MoCTe in Cmc21 / DFT (LDA) / DOS within ~0.2 eV of E_F 0.529 states/eV per atom
Al2CoZr6 in #189, +1.5% axial strain in the [11-20] direction / DFT-PBEsol (remark: doubtful: the k-mesh, or the interpolation on it, may be too coarse) / DOS within ~0.2 eV of E_F 1.146 states/eV per atom